Computed values

Calculations on Ga8BiAs7 (space group #216) with HSE yield a calculated band gap including spin-orbit coupling of 0.25 eV.
With r²SCAN+rVV10, we obtain for K2AuAs (space group #63) a K_0 of 26 GPa.
With r²SCAN, we obtain for Ta3RuB7 (space group Cmcm) an imaginary part of the interband dielectric function at 3 eV of 16 and an imaginary part of the interband dielectric function at 5 eV of 9.1.
With r²SCAN + SOC, we obtain for Rb3CoRh2S6 (space group #12) a valence-band spin splitting of 0.00 meV, a coefficient α of the SOC-induced valence-band spin splitting of 0.00 eV Å, a SOC-induced conduction-band spin splitting of 0.00 meV and a k-linear conduction-band spin-splitting coefficient of 0.00 eV Å.
With r²SCAN, we obtain for La2MgCu4Al3 (space group #115) a La 5d orbital occupancy per atom of 2.4, a lanthanum 5d band centre (filled states only, Fermi level at zero) of -2.01 eV, a La 4f orbital occupancy per atom of 0.1, a lanthanum 4f band centre (filled states only, Fermi level at zero) of -1.68 eV, a Cu 3d orbital occupancy per atom of 9.7 and a copper 3d band centre (filled states only, Fermi level at zero) of -3.26 eV.
Calculations on LiYUSe4 (space group Imma) with r²SCAN+rVV10 shifted to the HSE06 gap yield a RI at 589 nm (along a) of 2.40, a refractive index along the b axis at 589 nm of 2.61 and a refractive index for 589 nm light polarised parallel to the c-axis of 2.46.
With r²SCAN, we obtain for RbSc3O5 (space group #62) a calculated minimum direct band gap of 4.43 eV.
With r²SCAN, we obtain for Mn2CrGeSe6 (space group #146) a density of electronic states at ε_F of 0.26 per eV per atom.
With r²SCAN, we obtain for CoBe2 (space group #63) a L* (CIELAB colour) of 77, an a* value of 0.00, a b* coordinate in CIELAB colour space of 1 and a C*_ab of 1.
Calculations on Ti6Co7 (space group #166) with r²SCAN yield a formation energy of -0.23 eV atom⁻¹.
Calculations on MgMn2(PO4)2 (space group #1) with r²SCAN+U yield a conduction-band density-of-states effective mass of 0.39 m₀, a conduction-band effective DOS at 300 K of 6.2e+18 per cm³, an energy of the next same-spin conduction band above the lowest conduction band of 1.19 eV, a ΔE from CBM to opposite-spin CBM of 0.03 eV, an effective mass of a hole (m*_h) of 10 m₀ and a hole density-of-states effective mass of 8.9 m₀.
Calculations on CH6ClN2NaO2 (space group #31) with r²SCAN+rVV10 shifted to the HSE06 gap yield a RI at 589 nm (along a) of 1.60, a refractive index along the b axis at 589 nm of 1.52 and a refractive index for 589 nm light polarised parallel to the c-axis of 1.54.
With r²SCAN, we obtain for Co2ZnIn5 (space group #84) a calculated bandgap of 0.00 eV.
With r²SCAN, we obtain for Ag5Ga3 (space group Immm) a mean Bader atomic volume of silver of 17.6 Å^3 and a mean Bader atomic volume of gallium of 16.3 Å^3.
With r²SCAN+rVV10 shifted to the HSE06 gap, we obtain for C10H10FN2O2V (space group #15) a 589 nm refractive index for polarization 18° off the c-axis of 1.74, a refractive index along the b axis at 589 nm of 1.87 and a RI at 589 nm (vibration direction 10° from a) of 1.88.
Calculations on Pb2HfO6 (space group #136) with r²SCAN yield a mean Bader atomic volume of lead of 13.8 Å^3, a mean Bader atomic volume of hafnium of 10.1 Å^3 and a mean Bader atomic volume of oxygen of 14.1 Å^3.
Calculations on La3Ga5NbO14 (space group #5) with r²SCAN (remark: elastically unstable) yield a 11 component of the elastic stiffness tensor in Voigt notation of 187 GPa, a 12 component of the elastic stiffness tensor in Voigt notation of 95.5 GPa, a 13 component of the elastic stiffness tensor in Voigt notation of 99.6 GPa, a 22 component of the elastic stiffness tensor in Voigt notation of 179 GPa, a 23 component of the elastic stiffness tensor in Voigt notation of 107 GPa and a 33 component of the elastic stiffness tensor in Voigt notation of 259 GPa.
Calculations on TbCo12B6 (space group #166) with r²SCAN yield a Tb 5d orbital occupancy per atom of 2.1, a terbium 5d band centre (filled states only, Fermi level at zero) of -3.01 eV, a Co 3d orbital occupancy per atom of 7.8, a cobalt 3d band centre (filled states only, Fermi level at zero) of -2.33 eV, a B 2p orbital occupancy per atom of 2.7 and a boron 2p band centre (filled states only, Fermi level at zero) of -4.42 eV.
With r²SCAN, we obtain for Y2IrAu3Al4 (space group #115) a rigidity modulus of 39.2 GPa, a Young's modulus of 106 GPa, a ν of 0.35, a density of 9.39 g/cc, a B of 116 GPa and a universal elastic anisotropy (A_U) of 0.68.
Calculations on Hf3GeO8 (space group #121) with r²SCAN shifted to the HSE06 gap yield a refractive index n (λ → ∞) of 2.05, an electronic dielectric constant of 4.19, a n at 589 nm of 2.08, an optical birefringence (λ → ∞) of 0.063, a birefringence value (Δn) at λ = 589 nm of 0.067 and an Abbe number of 52.
Calculations on Y2PdIn (space group #123) with r²SCAN yield a reflection dip wavelength λ_dip of 470 nm and a dip reflectance of 36 %.
With r²SCAN+rVV10, we obtain for In3GaSb4 (space group I-42m) a mean atomic volume of 33.0 Å3/atom.
Calculations on BaZrSi2O7 (space group C2) with r²SCAN yield a calculated rate of change of the minimum vertical gap with the natural logarithm of volume of -6.78 eV and a B of 127 GPa.
With r²SCAN+rVV10, we obtain for C10H14ClNO3 (space group #4) an energy above the convex hull of 168 meV atom⁻¹, a cohesive energy (E_coh) of 4.64 eV atom⁻¹ and a density of 1.43 g/cc.